Simulation summary

compound, space group, system, functional, result
MnB4, "Immm, orthorhombic", biaxially strained by +1.5% in the (001) plane, r2SCAN meta-GGA, electronic DOS in a window of about ±0.2 eV centered on the Fermi energy 0.099 states/eV per atom; spin polarisation near the Fermi level -23.23 %; highest spin magnetic moment among all atomic sites 0.725 μB
CdMn2O4, "Imma, orthorhombic", -, HSE03, S-wave velocity of the polycrystalline material 3.037 km s⁻¹; Debye temperature from elastic constants 444.1 K
chalcopyrite MgSiP2, I-42d, -0.5% uniaxial strain along [100], DFT (PBEsol), directional harmonic mean hole mass ⟨1/mh*⟩⁻¹ 0.341 mₑ; median of the optical transition energies 4.390 eV; total energy per atom referenced to zero strain 0.116 meV per atom; uniaxial stress σ (positive in tension) -0.343 GPa
Ag2Cu2Al, "Imm2, orthorhombic", "-3% strain along the [100] axis, no transverse cell relaxation", r2SCAN meta-GGA, average nearest-neighbor distance 2.619 Å; shortest Al–X distance (X in the first shell) 2.557 Å; longest Al–X distance (X = first-shell neighbor) 2.992 Å